{"compound": "reaction PtCl2(CO)2(g) + H2(g) → Pt(s) + 2 CO(g) + 2 HCl(g)", "method": "optB88-vdW//rev-vdW-DF2", "remark": "this method missed its lab check, putting depositions too far uphill", "ΔE_elec of reaction [eV]": 1.16, "Gibbs reaction energy at 200 °C, all gases at 1 bar each [eV]": -0.28, "Gibbs reaction energy at 300 °C, all gases at 1 bar each [eV]": -0.56, "Gibbs reaction energy at 400 °C, all gases at 1 bar each [eV]": -0.83}